DFT results

Q: What does DFT (r2SCAN) give for LaNiAuAl2 in P4/nmm?
A: The average net Bader charge per La atom is 1.57 e, the average net Bader charge per Ni atom is -1.63 e, the average net Bader charge per Au atom is -2.86 e and the average net Bader charge per Al atom is 1.46 e.

Task: estimate the r2SCAN+rVV10 result for Bi3SbSe6 in P21/m.
Answer: shear modulus 10.5 GPa, Young's modulus of elasticity 28.3 GPa, Poisson ratio 0.35, calculated density 6.94 g/cm3, hydrostatic bulk modulus 30.0 GPa and A^U 8.1

Q: What does r2SCAN+rVV10 give for MgAl2Se4 in I-4?
A: The C16 is 1.9 GPa.

Task: estimate the r2SCAN + spin-orbit coupling result for IrSn3S in C2/c.
Answer: valence-band spin splitting 0.00 meV, VB spin-splitting coefficient α 0.00 eV Å, spin-splitting energy ΔE (CB) 0.00 meV and k-linear conduction-band spin-splitting coefficient 0.00 eV Å

Task: estimate the r2SCAN+U result for BaCoV2O8 in P-3.
Answer: distance between the nearest vanadium and oxygen atoms 1.66 Å, distance between the nearest cobalt and oxygen atoms 1.85 Å and distance between the nearest barium and oxygen atoms 2.92 Å

Q: What does r2SCAN+U give for RbK2CrF8 in P2/m?
A: The formation energy is -2.73 eV/atom.

Q: What does r2SCAN+rVV10 give for BaAgInTe3 in P21/m?
A: The formation energy is -0.88 eV/atom.

Q: What does DFT (r2SCAN) give for Hf4Ni2SbP in Pm?
A: The mean interband ε″ (800–2500 nm) is 34.

Q: What does hybrid DFT (HSE06) give for Lu2Sc2Si2C in I4/mmm?
A: The theoretical bandgap is 0.00 eV.

Task: estimate the DFT (r2SCAN) result for LaCe2YS4 in P2/m.
Answer: La 5d projected DOS at the Fermi level (states/eV per La atom) 0.77, La 4f projected DOS at the Fermi level (states/eV per La atom) 0.18, Ce 5d projected DOS at the Fermi level (states/eV per Ce atom) 0.78, Ce 4f projected DOS at the Fermi level (states/eV per Ce atom) 0.91, Y 4d projected DOS at the Fermi level (states/eV per Y atom) 0.74 and S 3p projected DOS at the Fermi level (states/eV per S atom) 0.052

Task: estimate the r2SCAN+rVV10 result for BaSrPdCu in R3m.
Answer: interband contribution to ε2 at 0.5 eV 22, interband contribution to ε2 at 0.75 eV 31, interband contribution to ε2 at 1 eV 19, interband contribution to ε2 at 1.25 eV 15, interband contribution to ε2 at 1.5 eV 14 and interband contribution to ε2 at 2 eV 7.9

Q: What does DFT (r2SCAN) give for BaRh2Al5 in Immm?
A: The electronic density of states at the Fermi level N(EF) is 0.43 per eV per atom.

Task: estimate the DFT (r2SCAN) result for Zr5TaRu4 in P4/mmm.
Answer: mean interband ε″ (800–2500 nm) 37

Task: estimate the r2SCAN+U result for BaMo(PO4)2 in P-3.
Answer: shear modulus 29.7 GPa, Young's modulus of elasticity 75.3 GPa, Poisson ratio 0.27, calculated density 4.31 g/cm3, hydrostatic bulk modulus 53.5 GPa and A^U 0.91

Q: What does DFT (r2SCAN) give for ErSbO4 in P21/c?
A: The distance between the nearest antimony and oxygen atoms is 1.94 Å and the distance between the nearest erbium and oxygen atoms is 2.19 Å.

Task: estimate the DFT (r2SCAN) result for Li3Y2AcS6 in C2/m.
Answer: CBM effective mass 0.56 mₑ